First-principles data

Nb3B2 (P4/mbm, no. 127), tantalum substitutional on niobium (6-fold site), 1 out of 18 / AM05 (remark: doubtful: it includes the strain energy of another functional's geometry) / substitutional energy -0.05 eV